O-site vacancy in 5:1 Ga:Zn amorphous oxide (cation atomic ratio), realization no. 4 of the 174-atom cell by DD-PBE0 + transition-state theory with r2SCAN prefactors (remark: a learned potential made the glass; not checked against measurements; corrected for the glass's own relaxation) → activation energy of the defect's diffusivity (charge +2, 100 to 400 °C) 1.67 eV, log10 of the diffusivity's Arrhenius prefactor in cm²/s (charge +2, 100 to 400 °C) -1.4